Computed values

When amorphous Zr₄₁Si₁₁N₄₈ with one added Pt atom (starting positions at the largest voids, after relaxation, mean over sites) is calculated with DFT-r2SCAN (remark: a learned potential made the glass), the Bader partial charge of platinum at the transition state of the lowest-activation-energy hop is -1.43 e, the V_B(Pt) at the TS of the lowest-E_a hop is 26.7 Å³, the magnetic moment on Pt at the transition state for the lowest-energy-barrier hop is 0 μB and the minimum Pt–neighbour separation at the saddle point of the most facile hop is 2.27 angstrom.

We ran DFT-r2SCAN on substitutional platinum (Pt_{Re}) in rhenium (P6₃/mmc) and found that its net Bader charge of platinum is -0.88 e, its Pt magnetic moment is 0 μB, its relaxation volume is -0.2 Å³ and its d_min(Pt-Re) is 2.74 angstrom.

We ran DFT-r2SCAN on interstitial platinum (Ptᵢ) diffusion in tungsten mononitride (Pm3̄m) and found that its QTAIM (Bader) net atomic charge of Pt at the saddle point is -0.91 e, its Pt magnetic moment at the saddle point is 0 μB, its relaxation volume at the saddle point is 20.0 Å³, its minimum Pt-W distance at the transition state is 2.37 angstrom and its minimum Pt-N distance at the transition state is 2.92 angstrom.